r2SCAN meta-GGA gives an In atom (bonded to 5 O at 2.04 to 2.35 Å) in underdense amorphous InGaZnO4 of density 5.24 g/cm³ (defect-free quenched configuration #7) (remark: such values missed their lab check, which had only other elements; a learned potential made the glass) a C_Q (e²qQ/h) of ¹¹⁵In of 236 MHz and an EFG asymmetry parameter η of 0.52.